[r2SCAN] tetragonal Mo2TaTi in P4mm, neutral molybdenum antisite on the titanium site (MoTi), 32-atom cell, from the pure elements: formation energy = -0.39 eV
[PBEsol] orthorhombic CuKRbAs in Ama2: incompressibility = 21 GPa
[HSE06] SrLa5Au6 in C2/m, Pt substituting for Au (next to 6 Au, 6 La and 2 Sr), 1 in 18: substitution energy E_sub = -0.66 eV
[MACE-MPA-0 (machine-learned potential)] hexagonal CuGdGe in P63/mmc, silicon dopant on a germanium site (SiGe), 1 in 8: substitution energy E_sub = 0.06 eV